DFT results

We ran HSE06 on H interstitial in amorphous InGaZnO4 (cooling rate 270 K/ps) (E_F at CBM, ½H2 as reference state, 168-atom structure no. 8) (remark: a learned potential made the glass; not checked against measurements; includes a lasting rearrangement of the glass) and found that its ΔE_f of OH adjacent to two trapped electrons at its lowest-energy site (q = -1) is -0.34 eV.